{"compound": "defect complex V_O + 2 F near the heterointerface of an amorphous Al₂O₃ film on amorphous InGaZnO₄", "system": "0.2 Å from interface 1 on the amorphous InGaZnO₄ side", "method": "DFT-HSE06", "remark": "one site in one model; a lower structure may be missing; not checked against measurements", "binding energy (positive if bound) relative to 2 separate atoms of interstitial F 6.3 Å into the amorphous InGaZnO₄, Fermi level at the VBM of amorphous InGaZnO₄ [eV]": 4.31, "interstitial-F binding energy (positive if bound) relative to 2 separate F_i 6.3 Å into amorphous InGaZnO₄, Fermi energy at the a-InGaZnO₄ gap center [eV]": 1.68}